We ran DFT (r2SCAN) on CaMgMnN$_2$ in No. 164 and found that its mass density is 3.80 g/cm^3, its E$_{hull}$ (compound itself excluded from the hull) is 44 meV/atom and its atomization energy per atom is 4.17 eV per atom.
When MgMo$_2$Se$_6$W in No. 2 is calculated with r2SCAN+rVV10, the mass density is 7.13 g/cm^3, the E$_{hull}$ (compound itself excluded from the hull) is 87 meV/atom and the atomization energy per atom is 4.59 eV per atom.